SnScMg2 (P4/mmm, no. 123), under 2 GPa pressure
functional: HSE06
electronic density of states near the Fermi level (within about 0.2 eV): 0.287 states/eV per atom
average Fermi velocity: 8.121 10⁵ m/s

ScGeSbTe4 (R3m, no. 160), +1.5% (0001) biaxial strain
functional: r²SCAN+rVV10
ΔE vs. the undeformed cell: 3.160 meV/atom
mean in-plane normal stress in the tension-positive convention: 1.116 GPa